Simulation summary

RbKNaSb (rubidium potassium sodium antimonide) (space group F-43m), (110)-oriented surface, 11.5 Å slab; DFT (PBEsol); surface energy: 0.28 J/m²
Mg5VO6 (magnesium vanadium oxide) (space group C2/m), neutral F at an interstitial site, 36 atoms/cell; TASK; net spin moment of the cell: 8.015 μB; largest spin moment on one atom: 2.712 μB